* Pca2_1 Hf0.5Zr0.5O2 (110) slab in vacuum (8 cation layers), c is the polar axis, cation planes alternate between Hf and Zr, top and bottom surfaces each carry 3 excess O as peroxide per cell (37 Å²): r2SCAN+rVV10 (remark: not checked against measurements) bulk-referenced out-of-plane strain between cation planes 7 and 8 (labeled from the higher-vacuum-level side) 4.4 %
* Pca2_1 HfO2 (011) slab in vacuum (10 cation layers), bulk polarization along c, pristine surfaces: r2SCAN+rVV10 (remark: this method missed its lab check; it may have no barrier to the lower form; only metastable) relative change in interlayer spacing from the bulk value for cation layers 7 and 8 (layer 1 at the positive face of the polarisation) -5.2 %, relative change in interlayer spacing from the bulk value for cation layers 8 and 9 (layer 1 at the positive face of the polarisation) 10.8 %, relative change in interlayer spacing from the bulk value for cation layers 9 and 10 (layer 1 at the positive face of the polarisation) -16.6 %
* Pca2_1 ZrO2 (101) slab in vacuum (8 cation layers), polar along c, each face carrying 1 NH in place of 1 O per 37 Å²: r2SCAN+rVV10 (remark: not checked against measurements; it may have no barrier to the lower form; only metastable) relative change in interlayer spacing from the bulk value for cation layers 7 and 8 (layer 1 at the positive face of the polarisation) -10.6 %